Computed values

## SiH3N(C(CH3)(NCH(CH3)2))(CH(CH3)2) adsorbed on Ni/Si-terminated NiSi(010) (axes b < a < c)
optB88-vdW//rev-vdW-DF2 results
remark: the same calculation in rev-vdW-DF2 missed its lab check; a lower, chelated state may have been missed
surface binding energy of the adsorbate, E_b (negative if bound): -2.22 eV
formation energy referenced to gas-phase CH₄, NH₃, SiH₄ and H₂: 4.14 eV

## PH₃ on the clean (001) surface of tetragonal β-Mo₂N-type W₂N, coverage 0.68 per nm², intact
rev-vdW-DF2 results
remark: the same calculation in r2SCAN+rVV10 missed its lab check; the surface is metastable, as it has a lower form; at best metastable, as a reacted form is lower in r2SCAN+rVV10
adsorption energy, negative when adsorption is favourable: -1.44 eV

## GaMe3 adsorbed on hydroxylated tetragonal SrTiO3(001), SrO-ended, with 3.3 OH that bridge two Sr and 3.3 lattice OH per nm², coverage 0.83 per nm², intact
HSE06-D3//r²SCAN+rVV10 results
remark: not checked against measurements; the real surface's reconstruction is left out; the surface is metastable, as it has a lower form; a bond of the surface opens
adsorption energy, negative when adsorption is favourable: -1.95 eV

## ZrI4 adsorbed on Al-terminated D023-ZrAl3(110)
optB88-vdW//rev-vdW-DF2 results
remark: the same calculation in rev-vdW-DF2 missed its lab check
surface binding energy of the adsorbate, E_b (negative if bound): -2.72 eV
formation energy relative to Zr(s), HI(g) and H₂(g): -8.06 eV

## Al(N(CH3)2)2(CH3) adsorbed on Al-terminated Al3Ti(110) precovered with 8.6 C per nm², 1.4 nm² cell
optB88-vdW//rev-vdW-DF2 results
remark: the same calculation in rev-vdW-DF2 missed its lab check on clean surfaces; the surface itself rearranges; the layer rearranges into a lower form than its reference; the layer has a lower arrangement that the search missed; may include a further rebuilding of the surface
surface binding energy of the adsorbate, E_b (negative if bound): -4.63 eV
adsorption energy penalty vs. the clean surface (positive = weaker binding): -1.99 eV

## H₂O on EtCp-precovered Ir(211) (1.6 EtCp/nm²), 1.82 nm² cell
r²SCAN+rVV10//rev-vdW-DF2 results
remark: the same calculation in rev-vdW-DF2 missed its lab check on clean surfaces
surface binding energy of the adsorbate, E_b (negative if bound): -0.79 eV

## CH₂CHCH₂-precovered (5.2 nm⁻²), Si-terminated NiSi₂(111) with adsorbed Ni(CH₂CHCH₂)₂, 1.15 nm² cell
optB88-vdW//rev-vdW-DF2 results
remark: the same calculation in rev-vdW-DF2 missed its lab check on clean surfaces; the surface itself rearranges; it may split as it lands; the layer has a lower arrangement that the search missed; the search may have missed a lower arrangement of the layer
surface binding energy of the adsorbate, E_b (negative if bound): -0.80 eV

## CH₃ adsorbed on the Si-terminated NbSi₂(10-12) surface pre-covered by 3.9 Cl nm⁻², 1.53 nm² cell
r²SCAN+rVV10//rev-vdW-DF2 results
remark: the same calculation in rev-vdW-DF2 missed its lab check on clean surfaces
surface binding energy of the adsorbate, E_b (negative if bound): -2.43 eV
adsorption energy penalty vs. the clean surface (positive = weaker binding): 0.09 eV

## adsorbed CH₃OH on Ru(10-15) (cyclopentadienyl precoverage 1.8 nm⁻²), 1.69 nm² cell
r²SCAN+rVV10//rev-vdW-DF2 results
remark: the same calculation in rev-vdW-DF2 missed its lab check on clean surfaces
surface binding energy of the adsorbate, E_b (negative if bound): -0.93 eV

## SiMe4 adsorbed on a free monolayer of WSe2, coverage 0.66 per nm², intact
RPBE-D3//r²SCAN+rVV10 results
remark: not checked against measurements
adsorption energy, negative when adsorption is favourable: -0.46 eV

## Si2Cl6 adsorbed on Si-terminated C54-TiSi2(111) precovered with 8.8 Si per nm², 1.36 nm² cell
RPBE//rev-vdW-DF2 results
remark: the same calculation in rev-vdW-DF2 missed its lab check on clean surfaces
surface binding energy of the adsorbate, E_b (negative if bound): 0.46 eV
adsorption energy penalty vs. the clean surface (positive = weaker binding): 0.08 eV

## CH₃N(CH₃)CH₂C(CH₃)O surface species on a NiAl(100) slab with aluminum termination
RPBE//rev-vdW-DF2 results
remark: the same calculation in rev-vdW-DF2 missed its lab check
surface binding energy of the adsorbate, E_b (negative if bound): -1.82 eV
formation energy referenced to gas-phase CH₄, H₂O, NH₃ and H₂: 4.55 eV